Calculated properties

When MoCl5 adsorbed on a full inhibitor layer of (dimethylamino)trimethylsilane (bound by SiMe3(NMe2) → SiC3H9* + C2H6N*; 1.1 per nm²) on O-precovered Ru(0001) (θ = 0.25 ML, hcp hollows, 2×2 structure) (1.76 nm² supercell) is calculated with transition-state theory on optB88-vdW//r2SCAN+rVV10 (remark: not checked against measurements; the inhibitors move aside, over an unknown barrier; with estimated vibrations), the Arrhenius activation energy of molecular desorption (400 °C) is 3.47 eV, the log10 of the rate constant of molecular desorption in s⁻¹ (250 °C) is -14.7, the log10 of the rate constant of molecular desorption in s⁻¹ (400 °C) is -7.2 and the log10 of the rate constant of molecular desorption in s⁻¹ (550 °C) is -2.5.

We ran transition-state theory on ωB97M-V//r2SCAN+rVV10 on HfCl4 adsorbed on a full inhibitor layer of aniline (bound by aniline → aniline*; 3.3 per nm²), less one molecule per cell, on a-HfO<sub>2</sub> (F coverage: 6.7 nm⁻²) (1.19 nm² supercell) (remark: not checked against measurements; it binds more strongly between the inhibitors; one patch of a glass that a learned potential made; the slab has a lower form; with estimated vibrations) and found that its Arrhenius activation energy of molecular desorption (250 °C) is 1.47 eV, its log10 of the rate constant of molecular desorption in s⁻¹ (150 °C) is 0.4, its log10 of the rate constant of molecular desorption in s⁻¹ (250 °C) is 3.8 and its log10 of the rate constant of molecular desorption in s⁻¹ (350 °C) is 6.0.

We ran transition-state theory on optB88-vdW//r2SCAN+rVV10 on MoO2Cl2 adsorbed on a full inhibitor layer of benzoic acid (bound by PhCOOH → C7H5O2* + ½ H2; 2.0 per nm²), less one molecule per cell, on bare Mo(110) (1.54 nm² cell) (remark: not checked against measurements; with estimated vibrations) and found that its Arrhenius activation energy of molecular desorption (400 °C) is 4.98 eV, its log10 of the rate constant of molecular desorption in s⁻¹ (250 °C) is -29.8, its log10 of the rate constant of molecular desorption in s⁻¹ (400 °C) is -19.1 and its log10 of the rate constant of molecular desorption in s⁻¹ (550 °C) is -12.3.

When tris(cyclopentadienyl)lanthanum adsorbed on a full inhibitor layer of (dimethylamino)trimethylsilane (bound by SiMe3(NMe2) + H* → SiC3H9* + C2H7N; 2.8 per nm²) on amorphous SiO<sub>2</sub> surface with an OH density of 4.1 nm⁻² (1.45 nm² supercell) is calculated with transition-state theory on r2SCAN+rVV10 (remark: not checked against measurements; one patch of a glass that a learned potential made; the slab has a lower form; with estimated vibrations), the Arrhenius activation energy of molecular desorption (250 °C) is 0.75 eV, the log10 of the prefactor of molecular desorption in s⁻¹ (250 °C) is 17.6, the log10 of the rate constant of molecular desorption in s⁻¹ (150 °C) is 8.6, the log10 of the rate constant of molecular desorption in s⁻¹ (250 °C) is 10.3 and the log10 of the rate constant of molecular desorption in s⁻¹ (350 °C) is 11.5.

We ran transition-state theory on optB88-vdW//r2SCAN+rVV10 on MoOCl4 adsorbed on a full inhibitor layer of butanethiol (bound by BuSH → C4H9S* + ½ H2; 6.1 per nm²), less one molecule per cell, on clean W(110) surface (1.48 nm² supercell) (remark: not checked against measurements; the reference layer relaxed to a lower form; with estimated vibrations) and found that its Arrhenius activation energy of molecular desorption (400 °C) is 3.47 eV, its log10 of the rate constant of molecular desorption in s⁻¹ (250 °C) is -15.5, its log10 of the rate constant of molecular desorption in s⁻¹ (400 °C) is -8.0 and its log10 of the rate constant of molecular desorption in s⁻¹ (550 °C) is -3.3.

When (ethylcyclopentadienyl)(pyrrolyl)ruthenium adsorbed on a full inhibitor layer of bis(dimethylamino)dimethylsilane (bound by SiMe2(NMe2)2 → SiC4H12N* + C2H6N*; 1.1 per nm²), less one molecule per cell, on clean TiN (100) facet (1.78 nm² supercell) is calculated with transition-state theory on rev-vdW-DF2//r2SCAN+rVV10 (remark: not checked against measurements; with estimated vibrations), the Arrhenius activation energy of molecular desorption (250 °C) is 2.39 eV, the log10 of the rate constant of molecular desorption in s⁻¹ (150 °C) is -10.5, the log10 of the rate constant of molecular desorption in s⁻¹ (250 °C) is -5.1 and the log10 of the rate constant of molecular desorption in s⁻¹ (350 °C) is -1.4.

We ran transition-state theory on HSE06-D3(BJ)//r2SCAN+rVV10 on trimethoxy(propyl)silane adsorbed on wurtzite CoO(0001) with 5.7 bridging OH per nm² (a model of cobalt's native oxide) (1.40 nm² cell) (remark: not checked against measurements; includes a rearrangement of the surface) and found that its Arrhenius activation energy of molecular desorption (250 °C) is 1.37 eV, its log10 of the rate constant of molecular desorption in s⁻¹ (150 °C) is 6.2, its log10 of the rate constant of molecular desorption in s⁻¹ (250 °C) is 9.4, its log10 of the rate constant of molecular desorption in s⁻¹ (350 °C) is 11.5 and its log10 of the rate constant of molecular desorption in s⁻¹ (450 °C) is 13.0.

We ran transition-state theory on r2SCAN+rVV10 on MoO2Cl2 adsorbed on a full inhibitor layer of (dimethylamino)dimethyl(octyl)silane (bound by SiMe2(nOct)(NMe2) + H* → SiC10H23* + C2H7N; 2.7 per nm²) on amorphous Al<sub>2</sub>O<sub>3</sub> surface with an OH density of 7.2 nm⁻² (1.11 nm² supercell) (remark: not checked against measurements; one patch of a glass that a learned potential made; the slab has a lower form; with estimated vibrations) and found that its Arrhenius activation energy of molecular desorption (400 °C) is 0.48 eV, its log10 of the prefactor of molecular desorption in s⁻¹ (400 °C) is 16.4, its log10 of the rate constant of molecular desorption in s⁻¹ (250 °C) is 11.8 and its log10 of the rate constant of molecular desorption in s⁻¹ (400 °C) is 12.8.

We ran transition-state theory on r2SCAN+rVV10 on tricarbonyl(trimethylenemethane)ruthenium adsorbed on a full inhibitor layer of (dimethylamino)trimethylsilane (bound by SiMe3(NMe2) → SiC5H14N* + ½ H2; 1.9 per nm²), less one molecule per cell, on clean Ir(111) surface (1.59 nm² supercell) (remark: not checked against measurements; with estimated vibrations) and found that its Arrhenius activation energy of molecular desorption (250 °C) is 1.34 eV, its log10 of the prefactor of molecular desorption in s⁻¹ (250 °C) is 18.9, its log10 of the rate constant of molecular desorption in s⁻¹ (150 °C) is 2.9, its log10 of the rate constant of molecular desorption in s⁻¹ (250 °C) is 6.0 and its log10 of the rate constant of molecular desorption in s⁻¹ (350 °C) is 8.0.

When bis(ethylcyclopentadienyl)ruthenium adsorbed on unpassivated (010)-oriented NiSi (Pnma axes, with b the smallest lattice constant) (1.13 nm² supercell) is calculated with transition-state theory on rev-vdW-DF2//r2SCAN+rVV10 (remark: not checked against measurements; crowded by its periodic images; the adsorbed molecule has a nearly broken bond; the slab has a lower form), the Arrhenius activation energy of molecular desorption (250 °C) is 1.93 eV, the log10 of the rate constant of molecular desorption in s⁻¹ (150 °C) is -4.4, the log10 of the rate constant of molecular desorption in s⁻¹ (250 °C) is 0.0, the log10 of the rate constant of molecular desorption in s⁻¹ (350 °C) is 3.0 and the log10 of the rate constant of molecular desorption in s⁻¹ (450 °C) is 5.1.

When methoxo(methyl)bis(methylcyclopentadienyl)hafnium adsorbed on (OH + H)/Si(100)-(2×1) (1 OH and 1 H per dimer, all OH on the same side of the row) (1.18 nm² supercell) is calculated with transition-state theory on HSE06-D3(BJ)//r2SCAN+rVV10 (remark: not checked against measurements), the Arrhenius activation energy of molecular desorption (250 °C) is 1.00 eV, the log10 of the rate constant of molecular desorption in s⁻¹ (150 °C) is 8.2, the log10 of the rate constant of molecular desorption in s⁻¹ (250 °C) is 10.5, the log10 of the rate constant of molecular desorption in s⁻¹ (350 °C) is 12.0 and the log10 of the rate constant of molecular desorption in s⁻¹ (450 °C) is 13.1.

We ran transition-state theory on HSE06-D3(BJ)//r2SCAN+rVV10 on tricarbonyl(trimethylenemethane)ruthenium adsorbed on Si<sub>0.5</sub>Ge<sub>0.5</sub>(100) carrying OH on the Si and H on the Ge of each dimer, alternately on either side of the row (1.22 nm² supercell) (remark: not checked against measurements; one random arrangement of the alloy) and found that its Arrhenius activation energy of molecular desorption (250 °C) is 0.56 eV, its log10 of the rate constant of molecular desorption in s⁻¹ (150 °C) is 10.8, its log10 of the rate constant of molecular desorption in s⁻¹ (250 °C) is 12.1 and its log10 of the rate constant of molecular desorption in s⁻¹ (350 °C) is 13.0.